DFT results

Q: What does r2SCAN+U give for BiO₅PV (space group P1̄)?
A: The mean Bader basin volume (Bi) is 19.5 Å³, the mean Bader basin volume (V) is 10.4 Å³, the mean Bader basin volume (P) is 2.8 Å³ and the mean Bader basin volume (O) is 14.1 Å³.

Q: What does r2SCAN give for C₃S₂Y₆ (space group C2/m)?
A: The plasma frequency is 2.21 eV, the rms Fermi velocity is 3.53 ×10⁵ m/s, the resistivity times mean free path is 38.7 ×10⁻¹⁶ Ω m², the lowest plasma frequency is 2.03 eV, the highest plasma frequency is 2.47 eV and the resistivity times mean free path along best axis is 30.7 ×10⁻¹⁶ Ω m².

Q: What does r2SCAN give for GePt (space group C2/m)?
A: The unscreened plasma energy of free electrons is 5.53 eV, the least unscreened plasma energy over polarisations is 3.68 eV, the lowest plasmon is 18.37 eV, the plasmonic quality −ε1/ε2 at 633 nm is 0.21, the sunlight absorbed by an opaque piece is 38 % and the daylight through a 10 nm film is 25 %.

Task: estimate the r2SCAN+U result for FeGeO₄Zn (space group P4₁22).
Answer: field gradient Vzz (Zn) 2.65 ×10²¹ V/m², field gradient's asymmetry (Zn) 0.93, quadrupole coupling size (Zn) 7.81 MHz, highest NQR line (Zn) 2.09 MHz, field gradient Vzz (Fe) 17.2 ×10²¹ V/m² and field gradient's asymmetry (Fe) 0.21

Task: estimate the r2SCAN result for O₁₃Pb₄Sn₃W (space group R3m).
Answer: mean Bader basin volume (Pb) 21.7 Å³, mean Bader basin volume (Sn) 9.9 Å³, mean Bader basin volume (W) 8.6 Å³ and mean Bader basin volume (O) 13.4 Å³

Task: estimate the r2SCAN result for Y2MnS4 (space group Cmc21).
Answer: distance to the next valence band of its spin 0.02 eV

Task: estimate the r2SCAN result for BIrSr (space group Cmce).
Answer: states at the Fermi level per eV per atom of its element (Sr 4d) 0.17, states at the Fermi level per eV per atom of its element (Ir 5d) 0.21 and states at the Fermi level per eV per atom of its element (B 2p) 0.28

Q: What does r2SCAN give for BaNa₂O₇P₂ (space group R32)?
A: The electron mass (in the ab plane) is 0.57 m_e and the electron mass (along c) is 0.70 m_e.

Q: What does r2SCAN+rVV10 give for Ag₂Cl₄Na (space group Imma)?
A: The unscreened plasma energy of free electrons is 1.97 eV, the least unscreened plasma energy over polarisations is 1.47 eV, the lowest plasmon is 1.83 eV, the width of clear window above plasmon is 3.14 eV, the sunlight absorbed by an opaque piece is 75 % and the daylight through a 10 nm film is 90 %.

Q: What does r2SCAN give for AlCuNiZr (space group F4̄3m)?
A: The bulk modulus is 154 GPa.

Task: estimate the r2SCAN result for Al₄IrSr (space group Cmcm).
Answer: resistivity times mean free path along worst axis 27.9 ×10⁻¹⁶ Ω m²

Task: estimate the r2SCAN+U result for NiNpO₆Y (space group P3̄1c).
Answer: electron density of states mass 43 m_e, effective density of conduction states at 300 K 7.2e+21 per cm³, distance to the next conduction band of its spin 0.02 eV, hole mass 14 m_e, hole density of states mass 18 m_e and effective density of valence states at 300 K 1.9e+21 per cm³

Q: What does HSE06 give for As₂O₆Zn₃ (space group Pbam)?
A: The calculated least direct gap is 4.81 eV and the calculated band gap with spin-orbit coupling is 4.80 eV.

Task: estimate the r2SCAN result for HfZn₄ (space group Imma).
Answer: permittivity at 633 nm (ε1) -3.6 and permittivity at 633 nm (ε2) 22

Q: What does r2SCAN give for AsCuS₄Sn (space group Imma)?
A: The calculated least direct gap with spin-orbit coupling is 0.69 eV.

Task: estimate the r2SCAN result for ordered Cs₀.₅Na₀.₅ClO₃ (space group C2/c).
Answer: distance to the next valence band 0.04 eV